First-principles data

Formula; Space group; Case; Theory; Remark; ²⁵Mg NQCC [MHz]; Atomic spin population (Voronoi partitioning) [electrons]
magnesia (MgO); Fm-3m, cubic; substitutional F on the O site adjacent to the H interstitial, charge +1, spin 1/2, about C3v symmetry, nucleus: Mg with 6 O at 2.08 to 2.12 Å, 3.59 Å from the atom with the most spin, mean of 6 alike; PBEsol on HSE06 geometries; this charge is never the stable one; 0.61; 0.004